Calculated properties

At the PBE level, the (11-20) surface of Fe2SeTe (space group P-6m2) (5.8 Å film) shows a magnetic moment of 0.86 μB per atom.
At the PBEsol level, Sr2VTaO6 (space group P4/mmm) shows a magnetic moment of 0.19 μB per atom.
At the PBE level, a thin (111)-oriented layer of Fe3Pt (slab thickness of about 11 Å) shows a magnetic moment of 2.12 μB per atom.
According to r2SCAN+rVV10, the (11-20) CoNi surface (space group R-3m, no. 166) (film 7.3 angstroms in thickness) has a magnetic moment of 1.32 μB per atom.
According to PBEsol, SrRuO3 (monostrontium ruthenate) (space group I4/mcm, no. 140) has a magnetic moment of 0.35 μB per atom. Experiment gives SrRuO3 (orthorhombic perovskite, Pnma) a saturation moment per atom of 0.28 μB.
According to r2SCAN+rVV10, the (101) CuAl2-type iron hemiboride surface (film 6.4 angstroms in thickness) has a magnetic moment of 1.62 μB per atom.
At the PBE level, the (0001) MnFe2 surface (space group P-3m1, no. 164) (film 7.1 angstroms in thickness) (remark: doubtful) shows a magnetic moment of 1.19 μB per atom.
According to PBEsol, the (001) surface of B20 MnSi (space group P213) (4.5 Å film) has a magnetic moment of 1.08 μB per atom.
At the PBE level, the (101) CaCo2As2 surface (space group I4/mmm, no. 139) (film 7.5 angstroms in thickness) shows a magnetic moment of 0.00 μB per atom.
At the PBEsol level, the (100) Tl2FeGeTe4 surface (space group I-42m, no. 121) (film 12.3 angstroms in thickness) shows a magnetic moment of 0.50 μB per atom.
At the PBE level, half-Heusler NiMnSb (space group F-43m) shows a magnetic moment of 1.33 μB per atom. Experimentally, it has a saturation moment per atom of 1.31 μB (cubic).
According to PBEsol, Pt2NiPd2 (space group Cm, no. 8) has a magnetic moment of 0.35 μB per atom.
According to AM05, the (0001) surface of D019 WCo3 (space group P63/mmc) (6.1 Å film) has a magnetic moment of 0.39 μB per atom.
At the LDA (VWN) level, a 2D form of MnBi2Se2Te2 (space group R-3m, no. 166) (2-layer slab) shows a magnetic moment of 0.71 μB per atom.
At the PBEsol level, the (010) CoFe surface (space group Cmmm, no. 65) (film 15.9 angstroms in thickness) shows a magnetic moment of 2.19 μB per atom.
At the PBE level, NiCuO4 (space group Imma, no. 74) shows a magnetic moment of 0.14 μB per atom.